First-principles data

K2V3O8 (space group P4bm), (100) surface, ending in K over O and VO | r2SCAN+U | energy of occupied surface states above the valence band maximum: 0.20 eV | isotropic part of the surface stress tensor (positive for tension): 0.9 N/m
Mn3(BO3)2 (space group Pnnm), (010) surface, ending in O over B, 2 O and 3 Mn | r2SCAN+U | energy of occupied surface states above the valence band maximum: 0.85 eV | energy of the lowest unoccupied surface state below the CBM: 0.47 eV | isotropic part of the surface stress tensor (positive for tension): 0.7 N/m
monoclinic C12H16CaK2N12O16 (space group C2/m, no. 12), (22-1) slab, terminated by HO (out of HON), with H (out of C2H2ON), CN (out of CHN), HO2, half a plane of K2C2, HON, H (out of CHN), C2HON (out of C2H2ON), N (out of HON) and CHON beneath | r2SCAN+rVV10 | energy of occupied surface states above the valence band maximum: 0.18 eV | isotropic part of the surface stress tensor (positive for tension): 0.2 N/m
orthorhombic barium zincate (space group Cmcm, no. 63), (010) slab, O-terminated, with Ba beneath | DFT-r2SCAN | energy of occupied surface states above the valence band maximum: 0.47 eV | isotropic part of the surface stress tensor (positive for tension): -0.3 N/m
monoclinic LaSiP3 (space group P21/c, no. 14), (102) slab, terminated by 0.5 P (out of SiP), with La, P, SiP0.5 (out of SiP) and P beneath | DFT-r2SCAN | energy of occupied surface states above the valence band maximum: 0.28 eV | isotropic part of the surface stress tensor (positive for tension): 1.2 N/m
hexagonal Ca3IrC3N3 (space group P63/m, no. 176), (10-10) slab, N-terminated, with Ca beneath | DFT-r2SCAN | energy of occupied surface states above the valence band maximum: 0.12 eV | isotropic part of the surface stress tensor (positive for tension): 0.9 N/m
tetragonal aluminum nitride (space group P42/mnm, no. 136), (100) slab, AlN-terminated, with AlN beneath | DFT-r2SCAN | energy of occupied surface states above the valence band maximum: 0.34 eV | energy of the lowest unoccupied surface state below the CBM: 0.36 eV | isotropic part of the surface stress tensor (positive for tension): -2.6 N/m
tetragonal MnNdPO (space group P4/nmm, no. 129), (102) slab, MnO-terminated, with P beneath | DFT-r2SCAN (remark: 4f levels left out) | energy of occupied surface states above the valence band maximum: 0.20 eV | isotropic part of the surface stress tensor (positive for tension): 1.4 N/m
monoclinic MnZnSi2O6 (space group C2/c, no. 15), (100) slab, O-terminated, with O, Si, half a plane of O and ZnMn beneath | r2SCAN+U | energy of occupied surface states above the valence band maximum: 0.63 eV | isotropic part of the surface stress tensor (positive for tension): -1.4 N/m
triclinic Li3GaB2O6 (space group P-1, no. 2), (100) slab, O-terminated, with Li2B, O and O beneath | DFT-r2SCAN | energy of occupied surface states above the valence band maximum: 0.13 eV | isotropic part of the surface stress tensor (positive for tension): -0.1 N/m
HoPO4 (space group I41/amd), (100) surface, ending in O over HoPO2 | DFT-r2SCAN (remark: 4f levels left out) | energy of occupied surface states above the valence band maximum: 0.44 eV | energy of the lowest unoccupied surface state below the CBM: 0.75 eV | isotropic part of the surface stress tensor (positive for tension): 1.5 N/m
Sr2CaMoO6 (space group Pmmn), (100) surface, ending in 2 O over Sr2CaMoO2 and, on the other side, ending in O over O | DFT-r2SCAN | energy of occupied surface states above the valence band maximum: 0.85 eV | directionally averaged mean tensile surface stress f: 3.1 N/m
beta-copper tetraborate, (100) slab, O-terminated, with B beneath | DFT-r2SCAN | energy of occupied surface states above the valence band maximum: 0.63 eV | isotropic part of the surface stress tensor (positive for tension): 2.0 N/m
Ca2MgWO6 (space group P21/c), (001) surface, ending in half a plane of Ca2O2 over 2 O | DFT-r2SCAN | energy of occupied surface states above the valence band maximum: 0.31 eV | isotropic part of the surface stress tensor (positive for tension): 0.7 N/m
monoclinic cesium fluorosulfate (space group P21/c, no. 14), (001) slab, OF-terminated, with 2 O beneath | DFT-r2SCAN | energy of occupied surface states above the valence band maximum: 0.11 eV | isotropic part of the surface stress tensor (positive for tension): 0.1 N/m
Bi2GeO5 (space group Cmc21), (310) surface, ending in O over O | DFT-r2SCAN | energy of occupied surface states above the valence band maximum: 0.42 eV | isotropic part of the surface stress tensor (positive for tension): 0.0 N/m
cubic Zn4P6N12S (space group I-43m, no. 217), (110) slab, terminated by half a plane of P, with 2 N beneath | DFT-r2SCAN | energy of occupied surface states above the valence band maximum: 1.22 eV | energy of the lowest unoccupied surface state below the CBM: 2.05 eV | isotropic part of the surface stress tensor (positive for tension): 4.3 N/m
PbFCl-type praseodymium oxychloride (space group P4/nmm, no. 129), (103) slab, Cl-terminated, with PrO beneath | DFT-r2SCAN (remark: 4f levels left out) | energy of occupied surface states above the valence band maximum: 0.26 eV | energy of the lowest unoccupied surface state below the CBM: 0.28 eV | isotropic part of the surface stress tensor (positive for tension): 1.1 N/m
tetragonal AgBaSF (space group P4/nmm, no. 129), (100) slab, AgBaSF-terminated, with AgBaSF beneath | DFT-r2SCAN | energy of occupied surface states above the valence band maximum: 0.27 eV | isotropic part of the surface stress tensor (positive for tension): -0.3 N/m
dolomite calcium magnesium carbonate, (0001) slab, terminated by half a plane of Mg, with CO3 beneath | DFT-r2SCAN | energy of occupied surface states above the valence band maximum: 0.49 eV | energy of the lowest unoccupied surface state below the CBM: 0.29 eV | isotropic part of the surface stress tensor (positive for tension): 0.2 N/m
ZnSeO4·H2O (space group C2/c), (011) surface, ending in O (out of 3 O) over 2 O (out of 3 O) and SeH | DFT-r2SCAN | energy of occupied surface states above the valence band maximum: 0.25 eV | isotropic part of the surface stress tensor (positive for tension): 0.9 N/m
monoclinic rubidium tungstate (space group C2/m, no. 12), (001) slab, terminated by 2 O, with W beneath | DFT-r2SCAN | energy of occupied surface states above the valence band maximum: 0.12 eV | isotropic part of the surface stress tensor (positive for tension): 0.0 N/m
rhombohedral RuGaF6 (space group R-3, no. 148), (01-12) slab, F-terminated, with 2 F beneath | DFT-r2SCAN | energy of occupied surface states above the valence band maximum: 0.47 eV | energy of the lowest unoccupied surface state below the CBM: 0.11 eV | isotropic part of the surface stress tensor (positive for tension): 0.5 N/m
monoclinic Ca2O2F2 (space group C2/m, no. 12), (110) slab, F-terminated, with Ca beneath | DFT-r2SCAN | energy of occupied surface states above the valence band maximum: 0.37 eV | isotropic part of the surface stress tensor (positive for tension): 1.2 N/m
orthorhombic Al2GeO4F2 (space group Pnma, no. 62), (100) slab, terminated by half a plane of O2F4, with 2 Al beneath | DFT-r2SCAN | energy of occupied surface states above the valence band maximum: 1.48 eV | isotropic part of the surface stress tensor (positive for tension): 0.0 N/m
rhombohedral Zr7Ca2O16 (space group R-3, no. 148), (11-23) slab, terminated by 5 O, with 3 O beneath | DFT-r2SCAN | energy of occupied surface states above the valence band maximum: 0.13 eV | isotropic part of the surface stress tensor (positive for tension): 3.0 N/m
monoclinic platinum pyrophosphate (space group P21/c, no. 14), (001) slab, terminated by half a plane of O, with O, P, PO2, half a plane of O and O beneath | DFT-r2SCAN | energy of occupied surface states above the valence band maximum: 0.70 eV | energy of the lowest unoccupied surface state below the CBM: 0.84 eV | isotropic part of the surface stress tensor (positive for tension): 0.2 N/m
hexagonal aluminum selenite (space group P63/m, no. 176), (10-10) slab, O-terminated, with Se and 2 O beneath | DFT-r2SCAN | energy of occupied surface states above the valence band maximum: 1.33 eV | energy of the lowest unoccupied surface state below the CBM: 0.15 eV | isotropic part of the surface stress tensor (positive for tension): -0.5 N/m
BaLa2CoS5 (space group I4/mcm), (101) surface, ending in half a plane of S over La | DFT-r2SCAN | energy of occupied surface states above the valence band maximum: 0.36 eV | isotropic part of the surface stress tensor (positive for tension): 0.3 N/m
rhombohedral BaLi3NaB6O12 (space group R-3, no. 148), (01-12) slab, O-terminated, with B beneath | DFT-r2SCAN | energy of occupied surface states above the valence band maximum: 0.92 eV | energy of the lowest unoccupied surface state below the CBM: 0.76 eV | isotropic part of the surface stress tensor (positive for tension): -0.1 N/m
orthorhombic ScCuBaSe3 (space group Cmcm, no. 63), (011) slab, Cu-terminated, with 2 Se beneath | DFT-r2SCAN | energy of occupied surface states above the valence band maximum: 0.26 eV | isotropic part of the surface stress tensor (positive for tension): 0.8 N/m
orthorhombic RuCaO4 (space group Pbcn, no. 60), (001) slab, O-terminated, with O and CaRu beneath | DFT-r2SCAN | energy of occupied surface states above the valence band maximum: 0.27 eV | isotropic part of the surface stress tensor (positive for tension): 1.9 N/m